First-principles data

WNbPt2 in Cmmm, on the lattice of WMoPt2 by GGA-PBEsol → isotropic aggregate VS 2.938 km/s, Debye temperature ΘD from the average sound velocity 395.8 K
triclinic HgIn2PbI3Cl in No. 1, P1 order with 40% unlike pairs by MACE-MPA-0 (machine-learned potential) → isotropic aggregate VS 0.936 km/s, Debye temperature ΘD from the average sound velocity 90.24 K
orthorhombic Cu2CdSnSe3Te in No. 40 by PET-OMAD-S (machine-learned potential) → isotropic aggregate VS 1.767 km/s, Debye temperature ΘD from the average sound velocity 201.4 K
triclinic Co2NiIr2Al5 in No. 2, P-1 order by MACE-MPA-0 (machine-learned potential) → isotropic aggregate VS 3.206 km/s, Debye temperature ΘD from the average sound velocity 457.4 K
monoclinic Cs3KAg2Sb2 in No. 6 by GGA-PBEsol → isotropic aggregate VS 1.168 km/s, Debye temperature ΘD from the average sound velocity 115.3 K
orthorhombic CaZn2O3 in No. 71 by HSE → isotropic aggregate VS 3.253 km/s, Debye temperature ΘD from the average sound velocity 479.4 K
rhombohedral MoNi4 in No. 166 by GGA-PBEsol → isotropic aggregate VS 2.789 km/s, Debye temperature ΘD from the average sound velocity 413.1 K
orthorhombic AuCu2GeTe4 in No. 40 by SevenNet-0 (machine-learned potential) → isotropic aggregate VS 1.028 km/s, Debye temperature ΘD from the average sound velocity 114.3 K
tetragonal ZrMnPd6 in No. 123 by GGA-PBEsol → isotropic aggregate VS 2.585 km/s, Debye temperature ΘD from the average sound velocity 349.8 K
cubic CsHgCl3 in No. 221, on the lattice of CsPbCl3 by MACE-MPA-0 (machine-learned potential) → isotropic aggregate VS 0.970 km/s, Debye temperature ΘD from the average sound velocity 96.26 K
orthorhombic TaCu in No. 63 by HSE → isotropic aggregate VS 1.873 km/s, Debye temperature ΘD from the average sound velocity 254.9 K
orthorhombic FeRu3 in No. 25 by GGA-PBEsol → isotropic aggregate VS 4.084 km/s, Debye temperature ΘD from the average sound velocity 581.1 K
orthorhombic HgCd2SSe2 in No. 44 by r²SCAN → isotropic aggregate VS 1.567 km/s, Debye temperature ΘD from the average sound velocity 173.5 K
Al4P2AsSb in P3m1 by GGA-PBEsol → isotropic aggregate VS 3.346 km/s, Debye temperature ΘD from the average sound velocity 389.8 K
tetragonal Mn5Rh in No. 123 by GGA-PBEsol → isotropic aggregate VS 2.885 km/s, Debye temperature ΘD from the average sound velocity 424.7 K
tetragonal Ni2CoAl4 in No. 123 by GGA-PBEsol → isotropic aggregate VS 3.726 km/s, Debye temperature ΘD from the average sound velocity 527.5 K
triclinic W2Rh2CoAl5 in No. 1, P1 order by PET-OMat-S (machine-learned potential) → isotropic aggregate VS 2.843 km/s, Debye temperature ΘD from the average sound velocity 391.9 K
MgCd3Se3Te in Amm2 by GGA-PBEsol → isotropic aggregate VS 1.679 km/s, Debye temperature ΘD from the average sound velocity 182.8 K
monoclinic BeMg2Te2Se in No. 8 by r²SCAN → isotropic aggregate VS 2.030 km/s, Debye temperature ΘD from the average sound velocity 224.6 K
tetragonal AlMnPd6 in No. 123 by r²SCAN → isotropic aggregate VS 2.010 km/s, Debye temperature ΘD from the average sound velocity 276.3 K
Sr3Fe2O4F2 in I4/mmm by GGA-PBEsol → isotropic aggregate VS 2.796 km/s, Debye temperature ΘD from the average sound velocity 392.1 K
Rb2Se5 in C2/m by GGA-PBEsol → isotropic aggregate VS 1.527 km/s, Debye temperature ΘD from the average sound velocity 162.9 K
hexagonal Fe2GaC in No. 194 by GGA-PBEsol (remark: not the ground state) → isotropic aggregate VS 2.919 km/s, Debye temperature ΘD from the average sound velocity 449.4 K
orthorhombic copper cadmium tin selenide in No. 39 by PET-OMAD-S (machine-learned potential) → isotropic aggregate VS 1.679 km/s, Debye temperature ΘD from the average sound velocity 194.9 K
triclinic Cd3HgSeS3 in No. 1 by MACE-MPA-0 (machine-learned potential) → isotropic aggregate VS 1.591 km/s, Debye temperature ΘD from the average sound velocity 177.0 K
triclinic Sb4As2SeS2 in No. 2, P-1 order by PET-OMAD-S (machine-learned potential) → isotropic aggregate VS 1.476 km/s, Debye temperature ΘD from the average sound velocity 164.4 K
orthorhombic CaPb2Te3 in No. 71 by GGA-PBEsol → isotropic aggregate VS 1.860 km/s, Debye temperature ΘD from the average sound velocity 192.2 K
orthorhombic Al2STe2 in No. 44 by r²SCAN → isotropic aggregate VS 2.153 km/s, Debye temperature ΘD from the average sound velocity 229.2 K
SrCa2PbTe4 in P2/m by GGA-PBEsol → isotropic aggregate VS 2.037 km/s, Debye temperature ΘD from the average sound velocity 209.8 K
Rb2Li2ZrTe4 in C222 by GGA-PBEsol → isotropic aggregate VS 1.391 km/s, Debye temperature ΘD from the average sound velocity 141.3 K
trigonal Co3Pt4Cu5 in No. 156 by GGA-PBEsol → isotropic aggregate VS 2.400 km/s, Debye temperature ΘD from the average sound velocity 343.8 K
tetragonal HfTaMn2 in No. 141 by PET-OMat-S (machine-learned potential) → isotropic aggregate VS 2.323 km/s, Debye temperature ΘD from the average sound velocity 314.5 K